Simulation summary

| Formula | Space group | System | Functional | Strain energy [meV per atom] | Axial stress under uniaxial loading (tensile positive) [GPa] |
|---|---|---|---|---|---|
| Li2CdZnF6 | R3 | +1.6% uniaxial strain along [11-20] | WC | 0.673 | 1.239 |